We ran r²SCAN with semicore states on an O atom (bonded to 2 In and 2 Ga at 1.91 to 2.31 Å) in a-In–Ga–Zn–O with cation ratio In:Ga:Zn = 1:4:1 (defect-free, melt-quenched sample 4) (remark: such values missed their lab check; a learned potential made the glass) and found that its ¹⁷O quadrupolar coupling constant C_Q is -2.19 MHz. When interstitial H in non-crystalline In-Ga oxide of metal ratio In:Ga = 1:2 (mean over 7 sites in a 1 In + 1 Ga environment) is calculated with HSE06 hybrid DFT (remark: a learned potential made the glass; not checked against measurements; in r2SCAN it would probably ionise first at some sites; a larger cell would probably lower r2SCAN's barrier at some sites), the lowest activation energy for one-step transfer of H from metal to oxygen forming OH, charge -1 is 1.39 eV. When interstitial F in CoSi2 [Fm-3m] (having pushed one Co off its site) is calculated with RPBE + defect scattering theory (remark: not checked against measurements; less reliable, as a host atom has left its site), the Δρ0/c in the dilute limit is 28.1 μΩ cm per at.%. When an Al_Hf-Sc_Hf pair in ferroelectric orthorhombic HfO₂ (charge -1, spin 1/2, about C1 symmetry, nucleus: Al with 6 O at 1.91 to 2.03 Å, part of the defect, 1.91 Å from the atom with the most spin) is calculated with PBEsol on HSE06 geometries (remark: this charge is never the stable one; the electron may be partly the host's own; the isotropic part lacks core polarization), the ²⁷Al Fermi contact coupling A_iso is -25.3 MHz and the ²⁷Al anisotropic hyperfine constant b (A∥ = a + 2b) is 0.86 MHz.